DFT results

GGA-PBEsol run on MgAg₂SiTe₄ (I4̄) finished: formation energy = -0.22 eV per atom
PET-OMat-S (machine-learned potential) run on Ga₂Al₂P₃N (R3m) finished: bulk modulus = 88 GPa
HSE run on Al₂O₃ (C2/m) finished: calculated smallest direct gap = 6.529 eV [measured: Al2O3 (α, R-3c): band gap 8.8 eV (300 K)]
PET-OMat-S (machine-learned potential) run on CaZn4Si3 (P4/mmm) (remark: without LO-TO splitting) finished: highest zone-center phonon frequency = 421 cm⁻¹
LDA run on AlB₂P₂Sb (P3m1) finished: hole mass (harmonic mean over directions) = 0.293 m_e
r²SCAN run on GaSb finished: mean lattice thermal conductivity at 300 K = 38.06 W/(m K), mean lattice thermal conductivity at 300 K with a single isotope of each element = 39.05 W/(m K) [measured: thermal conductivity 0.33 W/(cm K) (zincblende)]
HSE run on Sc8CoIr (P-1) finished: volume = 21.4 Å³ per atom
GGA-PBEsol run on InAlO₃ (R3m) finished: shear modulus (Hill average) = 88.55 GPa, Young's modulus (Hill average) = 231.1 GPa, elastic constant C11 = 304.8 GPa, elastic constant C12 = 158.6 GPa, elastic constant C13 = 131.7 GPa